Computed values

Q: What does HSE06 on r2SCAN geometries give for a Ga atom (bonded to 4 O; 3.73 Å from the defect) at an O vacancy holding one H (charge -1; as H on metal; the missing O was bonded to 2 In, 1 Ga and 1 Zn; nearest metals Zn at 1.6 Å, Ga at 2.2 Å, In at 2.4 Å, Ga at 3.1 Å and In at 3.3 Å) in amorphous InGaZnO$_4$ (a-InGaZnO$_4$) (remark: such values missed their lab check; a learned potential made the glass; metals trap two of the electrons, and in HSE06 such forms are almost never as stable as charge +1)?
A: The NQCC C_Q for Ga-71 is 22.0 MHz.